With MS-PBEl, we obtain for rhombohedral CrHfMo3Zr (R3m, rhombohedral) a theoretical band gap of 0.00 eV. Calculations on ScGa2AlN4 (P2/m) with AM05 yield a theoretical band gap of 1.24 eV. With HISS+SOC, we obtain for tetragonal Hg4MgSTe4 (I-4m2, tetragonal) (under 4.5 GPa) a theoretical band gap of 0.81 eV. With B1WC, we obtain for monoclinic Br3ClPt (Cc, monoclinic) a theoretical band gap of 2.06 eV. With DFT-HSE06, we obtain for tetragonal CuPd2Ti (I4/mmm, tetragonal) a theoretical band gap of 0.00 eV. With DFT-PBEsol, we obtain for orthorhombic AuCu4Sn3 (Pmm2, orthorhombic) a theoretical band gap of 0.00 eV. As measured, Sc (P63/mmc) has a band gap of 0 eV (a metal, no gap). Calculations on hcp Sc (P63/mmc) with HISS yield a theoretical band gap of 0.00 eV. With DD-r2SCANH, we obtain for monoclinic Br4Cl2PbRbSb (C2, monoclinic) a theoretical band gap of 4.66 eV.